Relaxed structures from a DFT study of Al on Si's site next to As on Si's site in SiO2 (P3221)

They can include metastable forms and reference structures, such as a clean host or a free molecule. Learned potentials proposed many of the starting structures, and made any amorphous part.

A periodic cell (AlAsO96Si46, charge -2), relaxed in HSE06:
144
Lattice="-12.2981 4.2602 0 -2.4596 -12.7805 0 7.3788 4.2602 10.8321" pbc="T T T"
O -4.556 -10.796 0.023
Si -8.51 -6.266 0.026
Al -13.504 -6.162 0.044
Si -11.036 -2.057 0.011
Si -1.21 -1.98 0.005
Si -8.547 2.29 0.005
O -2.18 -6.08 0.637
O -7.045 -5.994 0.642
O -11.879 -5.94 0.626
O -12.047 2.536 0.629
O -9.597 -1.803 0.689
O -4.647 -1.785 0.685
O -7.089 2.491 0.661
O -7.116 -2.527 1.106
O -4.594 1.764 1.091
O -9.463 -6.778 1.21
O -4.613 -6.782 1.168
O -12.041 -2.581 1.154
O -2.181 -2.502 1.189
O -9.577 1.817 1.154
O -2.228 -10.851 1.36
As -3.823 -10.401 1.819
Si -1.197 -6.594 1.812
Si -10.967 -6.499 1.774
Si -6.059 -6.515 1.806
Si -8.542 -2.272 1.811
Si -3.625 -2.244 1.849
Si -6.027 1.994 1.77
Si -11.036 2.066 1.79
O -11.499 -7.893 2.409
O -6.582 -7.892 2.437
O 0.765 -3.59 2.43
O -6.543 0.621 2.449
O -1.785 0.693 2.381
O -1.727 -7.93 2.518
O -9.005 -3.639 2.519
O -4.131 -3.627 2.508
O -1.08 -5.406 2.912
O -8.437 -1.112 2.924
O 1.332 -1.078 2.946
O -5.95 3.101 2.945
O -10.843 -5.451 3.013
O -5.991 -5.401 2.971
O -3.565 -1.127 3.001
Si -7.496 -8.53 3.595
Si -5.078 -4.26 3.645
Si -0.158 -4.264 3.567
Si -7.503 0.016 3.594
Si -2.603 0.055 3.576
Si -10.012 4.331 3.562
O -3.231 -9.921 3.678
Si -9.952 -4.295 3.655
Si -2.467 -8.559 3.837
O -8.432 -7.388 4.234
O -1.083 -3.138 4.248
O -8.435 1.163 4.23
O 1.417 1.229 4.237
O -3.446 -7.361 4.344
O -10.907 -3.157 4.276
O -6.034 -3.131 4.277
O -3.559 1.123 4.323
O 0.789 -4.906 4.703
O -1.656 -0.614 4.716
O -9.097 3.657 4.716
O -9.025 -4.905 4.832
O -4.177 -4.886 4.822
O -6.616 -0.634 4.77
O -4.103 3.651 4.762
O -1.317 -8.904 4.953
Si -8.494 -6.305 5.426
Si 1.293 -6.268 5.399
Si -6.12 -2.011 5.44
Si -1.174 -1.989 5.38
Si -8.559 2.3 5.371
Si -3.624 2.269 5.441
Si 1.363 2.335 5.406
Si -3.605 -6.245 5.471
O -9.556 -1.752 6.035
O -7.12 2.606 6.023
O -7.037 -6.071 6.065
O -2.165 -5.932 6.11
O -4.673 -1.763 6.091
O 0.263 -1.745 6.068
O 2.837 2.344 6.061
O -2.232 2.514 6.19
O -2.2 -2.498 6.514
O 2.727 -2.475 6.518
O 0.3 1.859 6.535
O -4.594 -6.783 6.627
O 0.283 -6.715 6.57
O -7.14 -2.516 6.577
O -4.689 1.809 6.56
O -7.004 5.911 6.582
Si -1.161 -6.488 7.237
Si -3.631 -2.267 7.215
Si -8.584 -2.229 7.24
Si 1.291 -2.243 7.205
Si 3.831 1.879 7.215
Si -1.132 2.019 7.242
Si -6.142 2.062 7.188
Si -6.052 -6.537 7.26
O 0.775 -3.626 7.841
O -6.714 0.693 7.769
O -1.701 -7.861 7.879
O 3.144 -7.84 7.899
O -4.128 -3.645 7.864
O 3.324 0.508 7.892
O -1.586 0.618 7.903
O -4.125 4.873 7.918
O 3.777 -5.309 8.313
O -3.491 -1.128 8.344
O 3.873 3.011 8.337
O -5.988 -5.411 8.393
O -1.106 -5.367 8.388
O 1.381 -1.141 8.384
O -1.053 3.116 8.426
O -6.046 3.154 8.373
Si 2.196 -8.533 9.011
Si -0.131 -4.259 9.019
Si -5.103 -4.214 9.042
Si -2.568 -0.01 9.027
Si 2.327 -0.016 9.043
Si -7.586 0.075 8.995
Si -5.09 4.254 9.054
Si -0.14 4.279 9.051
O 0.989 -7.56 9.485
O -6.049 -3.116 9.635
O 3.732 -3.018 9.573
O -3.513 1.134 9.65
O 1.407 1.175 9.624
O -1.036 -3.111 9.689
O -6.019 5.387 9.708
O -1.092 5.39 9.713
O 0.799 -4.954 10.119
O -6.646 -0.423 10.147
O -4.116 -4.868 10.161
O -1.66 -0.632 10.206
O -4.185 3.587 10.211
O 5.574 3.597 10.165
O 0.8 3.654 10.205
O 3.195 -0.591 10.273
Si 1.274 -6.426 10.63
Si 3.74 -2.009 10.823
Si 1.304 2.257 10.82

A periodic cell (AlAsO96Si46), relaxed in HSE06:
144
Lattice="-12.2981 4.2602 0 -2.4596 -12.7805 0 7.3788 4.2602 10.8321" pbc="T T T"
Si -6.052 -10.519 0.013
Si -8.497 -6.285 0.035
Si -11.02 -2.048 0.007
Si -8.518 2.225 0.008
Al -13.423 -6.119 0.065
O -11.8 -6.016 0.592
O -7.019 -6.023 0.617
O -2.167 -6.023 0.605
O -9.567 -1.781 0.648
O -4.639 -1.757 0.649
O -12.009 2.499 0.625
O -7.08 2.489 0.65
O -4.611 -10.284 0.666
O -7.097 -2.49 1.149
O -2.178 -2.49 1.15
O -9.563 1.76 1.124
O -4.589 -6.762 1.173
O -12.022 -2.53 1.17
O -4.619 1.763 1.158
O -2.147 -11.018 1.282
O -9.415 -6.796 1.255
Si -3.604 -10.783 1.838
Si -10.92 -6.527 1.802
Si -6.048 -6.523 1.804
Si -1.191 -6.535 1.783
Si -8.548 -2.259 1.803
Si -3.63 -2.258 1.805
Si -11.013 2.006 1.793
Si -6.062 2.004 1.813
O -11.486 -7.907 2.436
O -1.725 -7.898 2.448
O -11.518 0.619 2.426
O -6.583 -7.894 2.453
O -9.043 -3.637 2.463
O -4.14 -3.64 2.455
O -6.596 0.629 2.452
O -1.729 0.623 2.46
O -1.105 -5.399 2.933
O -8.473 -1.125 2.949
O 1.377 -1.134 2.94
O -3.617 -9.657 3.013
O -10.866 -5.445 3.011
O -5.995 -5.406 2.971
O -3.566 -1.157 2.98
O -5.996 3.129 2.962
Si -7.515 -8.517 3.609
Si -2.643 -8.533 3.613
Si -9.961 -4.276 3.625
Si -5.069 -4.262 3.615
Si -0.154 -4.276 3.58
Si -7.536 0.006 3.605
Si -2.635 -0.007 3.618
Si -9.989 4.279 3.578
O -1.069 -3.123 4.232
O -8.469 1.146 4.249
O 1.368 1.143 4.238
O -8.444 -7.383 4.271
O -3.552 -7.376 4.275
O -10.909 -3.145 4.269
O -6.006 -3.129 4.272
O -3.581 1.11 4.287
O 0.779 -4.904 4.734
O -1.694 -9.145 4.769
O -9.002 -4.865 4.785
O -4.141 -4.877 4.786
O -6.602 -0.626 4.759
O -1.69 -0.632 4.771
O -9.081 3.648 4.752
O -4.124 3.633 4.768
Si -8.533 -6.262 5.421
Si -3.602 -6.254 5.419
Si 1.311 -6.267 5.404
Si -6.096 -1.999 5.417
Si -1.141 -2.007 5.391
Si -3.635 2.247 5.426
Si -8.547 2.279 5.396
Si 1.286 2.251 5.403
O -7.088 2.558 6.014
O -7.075 -6.044 6.087
O -2.156 -6.004 6.072
O -4.639 -1.764 6.076
O 0.296 -1.762 6.062
O -9.539 -1.744 6.051
O -2.187 2.473 6.087
O 2.735 2.49 6.063
O -2.158 -2.527 6.539
O -4.597 -6.751 6.601
O 0.306 -6.75 6.571
O -7.09 -2.484 6.588
O 2.757 -2.482 6.563
O 0.278 1.742 6.56
O -4.653 1.775 6.581
O -7.091 6.037 6.573
Si -6.069 -6.598 7.201
Si -1.141 -6.509 7.222
Si -8.548 -2.222 7.234
Si -3.591 -2.245 7.184
Si 1.311 -2.242 7.224
Si -6.122 2.02 7.189
Si -1.164 1.979 7.231
Si 3.751 2.014 7.219
O -4.077 -3.72 7.772
O -6.695 0.649 7.78
O -1.667 -7.89 7.861
O 3.239 -7.874 7.864
O 0.787 -3.618 7.876
O -1.676 0.605 7.9
O 3.256 0.637 7.888
O -4.126 4.831 7.876
O -6.027 -5.491 8.431
O -1.069 -5.394 8.385
O 3.798 -5.366 8.386
O -3.51 -1.201 8.394
O 1.377 -1.113 8.372
O -6.048 3.124 8.367
O -1.076 3.12 8.373
O 3.822 3.148 8.362
Si 2.307 -8.506 9.017
Si -0.129 -4.257 9.038
As -5.085 -4.237 9.017
Si 2.302 0.025 9.036
Si -7.576 0.07 9.015
Si -5.09 4.224 9.032
Si -0.144 4.263 9.011
Si -2.597 -0.039 9.06
O -6.08 -3.066 9.551
O 3.748 -3.024 9.585
O 1.357 1.178 9.648
O -1.086 5.428 9.633
O 1.377 -7.379 9.683
O -1.082 -3.139 9.696
O -3.552 1.089 9.687
O -5.997 5.388 9.669
O 0.803 -4.883 10.191
O -4.079 -4.838 10.22
O -1.663 -0.655 10.217
O 3.203 -0.572 10.233
O -6.636 -0.43 10.178
O -4.161 3.586 10.179
O 5.705 3.625 10.156
O 0.764 3.664 10.199
Si 3.743 -1.979 10.81
Si 1.288 2.274 10.828
Si 6.208 2.254 10.821

A periodic cell (AlAsO96Si46), relaxed in HSE06:
144
Lattice="-12.2981 4.2602 0 -2.4596 -12.7805 0 7.3788 4.2602 10.8321" pbc="T T T"
Si -3.641 -6.231 0.003
Si -8.54 2.282 0.039
O -4.576 -10.268 0.606
O -11.962 -5.947 0.612
O -9.553 -1.769 0.648
O -4.627 -1.771 0.64
O -7.049 2.453 0.644
O -7.102 -6.006 0.669
O -2.185 -6.021 0.65
O -11.986 2.462 0.654
O -9.556 -6.768 1.146
O -4.643 -6.754 1.15
O -7.088 -2.504 1.147
O -2.162 -2.512 1.134
O -12.021 -2.492 1.152
O -9.507 1.709 1.216
O -4.572 1.764 1.156
O -2.133 -10.987 1.29
Si -3.67 -10.733 1.844
Si -10.979 -6.519 1.825
Si -6.087 -6.505 1.819
Si -1.171 -6.509 1.807
Si -8.535 -2.253 1.8
Si -3.61 -2.264 1.791
Si -10.974 1.972 1.813
Si -6.042 1.972 1.792
O -11.582 -7.861 2.44
O -1.684 -7.899 2.446
O -6.543 0.591 2.449
O -1.699 0.658 2.45
O -6.595 -7.889 2.461
O 0.789 -3.657 2.469
O -9.05 -3.631 2.453
O -4.126 -3.633 2.461
O -10.93 -5.375 2.947
O -3.529 -1.134 2.943
O -3.591 -9.607 2.977
O -6 -5.383 2.968
O -1.092 -5.401 2.973
O -8.454 -1.132 2.955
O 1.366 -1.146 2.961
O -5.981 3.091 2.951
Si -7.536 -8.535 3.603
Si -2.617 -8.491 3.624
Si -9.976 -4.253 3.614
Si -0.151 -4.267 3.625
Si -5.064 -4.247 3.623
Si -7.51 0.002 3.597
Si -2.615 0.001 3.614
Si -10.014 4.255 3.617
O -8.521 -7.42 4.215
O -8.442 1.153 4.231
O -3.535 -7.348 4.262
O -10.901 -3.121 4.278
O -5.999 -3.104 4.26
O -1.079 -3.121 4.265
O -3.546 1.131 4.275
O 1.35 1.122 4.284
O -1.634 -0.607 4.732
O -9.043 3.643 4.748
O -1.685 -9.152 4.757
O -9.051 -4.912 4.751
O -4.143 -4.873 4.784
O 0.778 -4.893 4.786
O -6.601 -0.609 4.776
O -4.148 3.63 4.769
Si -8.544 -6.304 5.384
Si 1.303 -6.265 5.44
Si -3.635 -6.249 5.446
Si -6.052 -1.979 5.417
Si -1.133 -1.981 5.406
Si -8.526 2.262 5.397
Si -3.626 2.259 5.429
Si 1.287 2.258 5.43
O -7.074 -6.115 5.982
O -4.592 -1.705 6.025
O 0.332 -1.744 6.034
O -2.174 -6.015 6.081
O -9.548 -1.75 6.103
O -7.078 2.502 6.058
O -2.173 2.507 6.072
O 2.746 2.502 6.062
O -4.638 -6.793 6.576
O 0.285 -6.775 6.579
O -7.063 -2.463 6.581
O 2.772 -2.496 6.562
O -2.127 -2.425 6.579
O -4.63 1.758 6.588
O 0.283 1.784 6.595
O -7.093 6.003 6.55
Si -6.117 -6.588 7.206
Si -1.167 -6.518 7.231
Si -8.516 -2.263 7.231
Si -3.612 -2.266 7.196
Si 1.316 -2.248 7.206
Si -6.085 1.999 7.223
Si -1.172 2.024 7.241
Si 3.764 2.001 7.211
O -4.121 -3.643 7.762
O -4.181 4.763 7.77
O -1.688 -7.891 7.883
O -9.023 -3.648 7.863
O 0.794 -3.626 7.853
O -6.615 0.607 7.858
O -1.686 0.64 7.879
O 3.242 0.627 7.862
O -6.138 -5.536 8.382
O -1.064 -5.397 8.383
O 3.85 -5.425 8.429
O -3.563 -1.139 8.372
O 1.385 -1.136 8.373
O -6.042 3.075 8.419
O -1.102 3.141 8.399
O 3.86 3.117 8.37
Si 2.346 -8.538 9.021
Al -5.089 -4.334 8.99
Si -0.13 -4.257 9.016
Si -7.583 0.049 9.005
Si -2.624 -0.01 9.018
Si 2.301 0.017 9.02
Si -5.072 4.229 8.999
Si -0.171 4.286 9.048
O 3.793 -3.075 9.647
O -6.182 -3.04 9.598
O 1.415 -7.392 9.665
O -1.056 -3.126 9.68
O -3.563 1.115 9.688
O 1.362 1.157 9.654
O -5.988 5.381 9.652
O -1.096 5.426 9.691
O 0.821 -4.885 10.161
O -1.689 -0.634 10.178
O 3.225 -0.59 10.198
O -4.13 3.627 10.164
O 5.732 3.623 10.184
O 0.773 3.65 10.196
O -4.16 -4.85 10.339
O -6.647 -0.468 10.281
Si 1.328 -6.264 10.808
As -6.112 -1.965 10.822
Si -1.157 -2.003 10.825
Si 6.247 2.232 10.817
Si -3.624 2.254 10.827
Si 1.295 2.267 10.825

A periodic cell (AlAsO96Si46), relaxed in HSE06:
144
Lattice="-12.2981 4.2602 0 -2.4596 -12.7805 0 7.3788 4.2602 10.8321" pbc="T T T"
Si -8.504 -6.273 0.029
Si -1.153 -2.016 0.004
O -4.599 -10.218 0.612
O -7.024 -6.021 0.618
O -2.175 -6.023 0.608
O -4.634 -1.786 0.64
O -7.063 2.485 0.632
O -11.817 -5.928 0.663
O -9.564 -1.792 0.661
O -12.006 2.487 0.659
O -12.023 -2.546 1.147
O -7.093 -2.507 1.145
O -9.423 -6.782 1.248
O -4.595 -6.776 1.17
O -2.171 -2.494 1.165
O -9.529 1.77 1.15
O -4.593 1.797 1.192
O -2.07 -11.059 1.297
As -3.583 -10.779 1.827
Si -10.916 -6.507 1.822
Si -6.054 -6.521 1.803
Si -1.179 -6.534 1.767
Si -8.539 -2.266 1.81
Si -3.633 -2.281 1.799
Si -10.98 1.999 1.803
Si -6.075 2.018 1.813
O -11.486 -7.897 2.435
O -6.579 -7.9 2.45
O -1.73 -7.907 2.429
O -11.493 0.616 2.45
O -1.742 0.566 2.424
O -4.133 -3.65 2.471
O -9.032 -3.639 2.482
O -6.566 0.632 2.457
O -1.083 -5.413 2.927
O -8.447 -1.127 2.949
O -5.995 -5.409 2.97
O -3.587 -1.151 2.961
O 1.385 -1.132 2.952
O -6.007 3.142 2.965
O -3.642 -9.639 3.064
O -10.834 -5.463 3.062
Si -7.523 -8.505 3.611
Si -2.596 -8.487 3.643
Si -5.074 -4.267 3.629
Si -0.144 -4.281 3.587
Si -7.511 0.003 3.606
Si -9.967 4.271 3.582
Si -9.941 -4.275 3.654
Si -2.674 -0.039 3.651
O -1.075 -3.136 4.235
O -8.445 1.144 4.248
O 1.38 1.139 4.24
O -8.44 -7.363 4.267
O -3.539 -7.371 4.282
O -10.907 -3.148 4.279
O -6.009 -3.129 4.273
O -3.552 1.142 4.268
O -1.664 -9.157 4.759
O -4.146 -4.886 4.794
O 0.771 -4.912 4.754
O -8.983 -4.848 4.821
O -6.574 -0.624 4.758
O -1.684 -0.646 4.752
O -9.056 3.646 4.757
O -4.127 3.635 4.762
Si -8.505 -6.254 5.438
Si -3.616 -6.253 5.449
Si 1.308 -6.274 5.42
Si -6.075 -2 5.428
Si -1.151 -2.029 5.404
Si 1.31 2.239 5.414
Si -8.534 2.27 5.4
Si -3.632 2.264 5.438
O 0.295 -1.76 6.05
O -7.085 2.536 6.045
O -7.051 -6.052 6.089
O -2.153 -6.014 6.071
O -9.544 -1.751 6.066
O -4.614 -1.77 6.064
O -2.176 2.479 6.083
O 2.751 2.484 6.078
O -4.602 -6.798 6.596
O 0.301 -6.765 6.582
O -7.089 -2.466 6.586
O -2.158 -2.523 6.553
O 2.753 -2.494 6.551
O 0.283 1.748 6.553
O -4.647 1.764 6.577
O -7.073 6.028 6.578
Si -1.149 -6.518 7.229
Si -3.611 -2.3 7.217
Si -8.539 -2.224 7.24
Si 1.309 -2.246 7.21
Si -6.108 2.009 7.215
Si -1.158 1.982 7.235
Si 3.774 2 7.228
Si -6.055 -6.556 7.251
O -4.107 -3.701 7.82
O -6.658 0.636 7.827
O -1.673 -7.898 7.869
O 3.246 -7.871 7.883
O 0.779 -3.62 7.861
O -1.664 0.6 7.883
O 3.267 0.626 7.891
O -4.125 4.839 7.877
O -5.971 -5.457 8.411
O -1.068 -5.403 8.389
O 3.787 -5.358 8.387
O -3.514 -1.185 8.38
O 1.384 -1.122 8.362
O -6.026 3.118 8.383
O -1.067 3.108 8.384
O 3.847 3.13 8.378
Si 2.331 -8.525 9.029
Si -5.068 -4.256 9.012
Si -0.145 -4.248 9.02
Si -2.597 -0.04 9.04
Si 2.302 0.017 9.031
Si -7.584 0.063 9.032
Si -5.071 4.235 9.035
Si -0.147 4.261 9.029
O -5.995 -3.113 9.575
O 3.742 -3.016 9.579
O 1.35 1.167 9.635
O 1.389 -7.403 9.709
O -1.076 -3.131 9.694
O -3.536 1.107 9.665
O -5.997 5.384 9.681
O -1.085 5.396 9.67
O -4.108 -4.874 10.17
O 0.805 -4.88 10.17
O -1.661 -0.644 10.205
O 3.192 -0.571 10.242
O -6.714 -0.457 10.244
O -4.152 3.597 10.194
O 5.712 3.629 10.193
O 0.788 3.653 10.195
Si 1.278 -6.259 10.82
Si 3.736 -1.979 10.809
Al -5.969 -1.899 10.781
Si -3.629 2.214 10.831
Si 1.288 2.258 10.821
Si -1.149 6.531 10.818

A periodic cell (AlAsO96Si46, charge -1, net moment 1 μB), relaxed in HSE06:
144
Lattice="-12.2981 4.2602 0 -2.4596 -12.7805 0 7.3788 4.2602 10.8321" pbc="T T T"
Si -8.506 -6.271 0.032
Al -13.428 -6.166 0.01
Si -11.028 -2.054 0.007
Si -8.536 2.284 0
O -4.548 -10.612 0.192
O -2.179 -6.059 0.621
O -7.032 -6.015 0.636
O -11.84 -5.933 0.639
O -12.029 2.53 0.639
O -9.589 -1.8 0.683
O -4.642 -1.788 0.663
O -7.073 2.486 0.652
O -12.037 -2.576 1.149
O -7.11 -2.522 1.111
O -4.582 1.784 1.136
O -9.44 -6.787 1.233
O -4.6 -6.801 1.166
O -2.175 -2.492 1.17
O -9.558 1.805 1.155
O -2.134 -10.961 1.348
As -3.696 -10.573 1.82
Si -1.192 -6.572 1.789
Si -10.94 -6.502 1.797
Si -6.048 -6.525 1.805
Si -8.539 -2.269 1.81
Si -3.625 -2.257 1.823
Si -11.016 2.046 1.794
Si -6.04 2.005 1.791
O -11.498 -7.89 2.426
O -6.559 -7.908 2.447
O 0.775 -3.607 2.432
O -1.757 0.64 2.397
O -1.739 -7.926 2.477
O -9.008 -3.636 2.513
O -4.122 -3.635 2.491
O -6.54 0.626 2.457
O -1.081 -5.415 2.916
O -8.435 -1.113 2.929
O -10.835 -5.454 3.035
O -5.979 -5.408 2.967
O -3.571 -1.131 2.975
O 1.349 -1.096 2.952
O -5.964 3.119 2.955
O -3.396 -9.83 3.484
Si -7.497 -8.521 3.605
Si -5.072 -4.259 3.635
Si -0.154 -4.271 3.57
Si -7.503 0.014 3.599
Si -2.628 0.018 3.601
Si -10.001 4.312 3.574
Si -9.943 -4.286 3.66
Si -2.512 -8.516 3.771
O -8.421 -7.37 4.24
O -1.084 -3.14 4.238
O -8.435 1.164 4.229
O 1.39 1.202 4.24
O -3.476 -7.352 4.326
O -10.908 -3.157 4.281
O -6.021 -3.124 4.264
O -3.552 1.136 4.293
O 0.783 -4.908 4.717
O -1.666 -0.627 4.726
O -9.088 3.658 4.74
O -9.009 -4.884 4.837
O -4.164 -4.875 4.815
O -6.603 -0.627 4.771
O -4.108 3.645 4.77
O -1.448 -9 4.893
Si -8.488 -6.286 5.431
Si 1.298 -6.268 5.406
Si -6.102 -2.008 5.432
Si -1.165 -2.007 5.385
Si -8.551 2.29 5.382
Si -3.624 2.264 5.442
Si 1.358 2.292 5.425
Si -3.606 -6.234 5.469
O -9.552 -1.748 6.046
O -7.108 2.573 6.035
O -7.034 -6.062 6.077
O -2.155 -5.953 6.095
O -4.651 -1.767 6.081
O 0.277 -1.751 6.053
O 2.825 2.388 6.069
O -2.201 2.489 6.144
O -2.183 -2.506 6.527
O 2.735 -2.488 6.528
O -4.589 -6.782 6.621
O 0.29 -6.734 6.575
O -7.121 -2.507 6.572
O -4.67 1.788 6.567
O 0.301 1.814 6.55
O -7.015 5.937 6.58
Si -1.156 -6.497 7.234
Si -3.622 -2.28 7.215
Si -8.564 -2.231 7.233
Si 1.296 -2.248 7.201
Si 3.825 1.899 7.22
Si -6.126 2.04 7.202
Si -1.138 2 7.247
Si -6.047 -6.543 7.261
O -4.114 -3.67 7.844
O 0.77 -3.627 7.841
O -6.681 0.668 7.802
O -1.69 -7.875 7.871
O 3.179 -7.856 7.885
O 3.308 0.53 7.887
O -1.609 0.607 7.904
O -4.116 4.858 7.904
O 3.79 -5.338 8.341
O -5.979 -5.429 8.406
O -1.096 -5.384 8.393
O -3.497 -1.153 8.36
O 1.377 -1.14 8.373
O 3.87 3.028 8.355
O -6.037 3.146 8.374
O -1.059 3.114 8.41
Si 2.244 -8.544 9.003
Si -0.142 -4.251 9.015
Si -5.082 -4.231 9.031
Si -2.577 -0.025 9.037
Si 2.315 -0.012 9.036
Si -7.581 0.064 9.012
Si -5.081 4.251 9.046
Si -0.142 4.273 9.041
O 1.128 -7.509 9.552
O -6.019 -3.112 9.608
O 3.735 -3.022 9.569
O 1.389 1.172 9.619
O -1.054 -3.116 9.691
O -3.52 1.124 9.654
O -6.004 5.402 9.688
O -1.086 5.393 9.699
O 0.797 -4.925 10.133
O -4.104 -4.868 10.166
O -1.661 -0.638 10.216
O -6.683 -0.44 10.202
O -4.179 3.591 10.209
O 5.627 3.631 10.178
O 0.801 3.654 10.195
O 3.184 -0.591 10.264
Si 1.261 -6.365 10.69
Si 3.738 -2.005 10.813
Si 1.298 2.254 10.814
Si 6.195 2.28 10.831
